First-principles data

PtGe2 (No. 14) | r²SCAN | formation energy -0.32 eV per atom
BiSb3S2Se2Te2 (No. 8) | r²SCAN+D3(BJ) | formation energy -0.29 eV per atom
TiYGe (No. 139) | r²SCAN+rVV10 (remark: doubtful: it includes the strain energy of another functional's geometry) | formation energy -0.85 eV per atom
Lu2YFr3S6 (No. 12) | PET-MAD-S 1.6+D3(BJ) (machine-learned potential) | formation energy -2.10 eV per atom